DFT results

- hydroxylated m-ZrO2(-111) with 4.5 bridging OH/nm², reaction O-H* + Mo(PhEt)2 → O-Mo(PhEt)(PhEt·H)* (Mo(PhEt)2 = bis(ethylbenzene)molybdenum), 1.33 nm² of surface per supercell: rev-vdW-DF2//r2SCAN+rVV10 (remark: r2SCAN+rVV10 missed its lab check on barriers; a lower path may exist) activation energy from the adsorbed state 1.36 eV, transition-state energy referenced to the reactants at infinite separation 0.45 eV
- clean (100) surface of copper, reaction HfCl4 → HfCl3* + Cl*, 1.01 nm² of surface per supercell: rev-vdW-DF2//r2SCAN+rVV10 (remark: r2SCAN+rVV10 missed its lab check on barriers) activation energy from the adsorbed state 0.28 eV, transition-state energy referenced to the reactants at infinite separation -0.81 eV